Compound  Symmetry  Method  Average volume per atom [A^3/atom]
chalcopyrite MgGeP₂  -  r²SCAN  22.1
BaTiAs2  I-4m2  r²SCAN  27.8
Fe₂Ga₃Al₅  Fmm2, no. 42  r²SCAN  15.4
CdSb₄S₄  P3̄m1, no. 164  r2SCAN+D4  25.9
BiInWSe₅  P1̄, no. 2  r2SCAN+rVV10  25.5
RbNdTa2O6  Pmma  r²SCAN  13.1
Fe₃GaRh₂O₉  P6₃/mcm, no. 193  r2SCAN+U  10.7
MgIn2GeO6  R3  r2SCAN+U  11.0